Simulation summary

Calculations on the breaking of the Ga-O bond in a cluster model of Ga2O3, Ga(OH)F(H2O)-OGa(OH)2(H2O), on reaction with HF2⁻ in the aqueous phase (3 extra explicit H2O, [etchant] = 1 M, incoming ligand coordinates to the metal first) with LC-ωPBE-D3(BJ)/SMD//B3LYP-D4 (remark: this method missed its lab check; includes the metal's uptake of water; the metal may hold too few waters; forms with a further bridge, which can be much lower, were left out) yield a Gibbs free energy change from the separated reactants to the product complex at 25 °C of -18.0 kJ mol⁻¹.

Calculations on the aqueous cleavage of the In-O bond of [In(OH)3-OSi(OH)3]⁻ (a cluster model of a silicate of In) by F⁻ (3 further explicit waters, etchant at 1 mol/L, a path on which the metal first binds the new group) with r2SCAN-D4/SMD//B3LYP-D4 (remark: this method missed its lab check; continuum solvation is poor at so high a charge; includes the metal's uptake of water; the metal may hold too few waters; forms with a further bridge, which can be much lower, were left out) yield a Gibbs free energy change from the separated reactants to the product complex at 25 °C of 2.1 kJ mol⁻¹.

With ωB97M-V/C-PCM//B3LYP-D4, we obtain for the aqueous cleavage of the Si-O bond of Si(OH)3-OPO(OH)2 (a cluster model of phosphosilicate glass) by HF with H3O⁺ (3 extra explicit H2O, [preassociated etchant] = 1 M, associative mechanism) (remark: this method missed its lab check) a Gibbs free energy change from the separated reactants to the product complex at 25 °C of -19.2 kJ mol⁻¹.

With LC-ωPBE-D3(BJ)/SMD//B3LYP-D4, we obtain for the reaction of H3PO4 with InCl2(H2O)–PH2 (model compound for InP) that cleaves the In–P linkage in aqueous solution (3 extra explicit H2O, [etchant] = 1 M, incoming ligand coordinates to the metal first) (remark: this method missed its lab check; includes the metal's uptake of water; the metal may hold too few waters) a Gibbs free energy change from the separated reactants to the product complex at 25 °C of -8.6 kJ mol⁻¹.

With ωB97M-V/SMD//B3LYP-D4, we obtain for H3PO4-induced Ge–Cl bond rupture in Ge(OH)3-Cl in aqueous media (microsolvated by 3 extra waters, 1 mol/L etchant, associative route) (remark: this method missed its lab check) a Gibbs free energy change from the separated reactants to the product complex at 25 °C of 16.1 kJ mol⁻¹.

Calculations on aqueous Si-Ge scission with F⁻ as the etching species (SiH2F-GeH3 cluster for SiGe) (microsolvated by 3 extra waters, 1 mol/L etchant, associative route) with ωB97M-V/C-PCM//B3LYP-D4 (remark: this method missed its lab check) yield a Gibbs free energy change from the separated reactants to the product complex at 25 °C of -97.8 kJ mol⁻¹.

Calculations on the cleavage of the Si–N bond of the silicon nitride cluster model Si(NH2)3-NHSiH3 by HF in aqueous solution (microsolvated by 3 extra waters, 1 mol/L etchant, associative route) with DLPNO-CCSD(T)/CBS//B3LYP-D4 plus ωB97M-V/SMD solvation (remark: this method missed its lab check) yield a Gibbs free energy change from the separated reactants to the product complex at 25 °C of -77.8 kJ mol⁻¹.

Calculations on the aqueous cleavage of the Si-Si bond of Si(SiH3)(NH2)(OH)-SiH3 (a cluster model of silicon with nitrogen) by OH⁻ (3 further explicit waters, etchant at 1 mol/L, associative path) with ωB97M-V/SMD//B3LYP-D4 (remark: this method missed its lab check) yield a Gibbs free energy change from the separated reactants to the product complex at 25 °C of -111.9 kJ mol⁻¹.